{"compound": "monoclinic hafnium oxide", "system": "Mo interstitial (Mo_{i}), net magnetization 1 μB (q = -1), 0 μB (q = -2)", "method": "DD-r²SCAN + one-dimensional multiphonon theory with HSE06 coupling", "remark": "the carrier changes its orbital on the way; such values missed their lab check badly, and real capture can be far faster", "direct nonradiative multiphonon electron capture cross section at T = 300 K, initial charge state -1 [cm²]": 2.4e-16}
{"compound": "c-silicon", "system": "vacancy–As defect pair (VSi–AsSi), net magnetization 0 μB (q = +1), 1 μB (q = 0)", "method": "HISS + one-dimensional multiphonon theory with HSE06 coupling", "remark": "such values missed their lab check badly, and real capture can be far faster", "hole trapping cross-section at 300 K, direct multiphonon mechanism, trap charge 0 before capture [cm²]": 1.4e-14}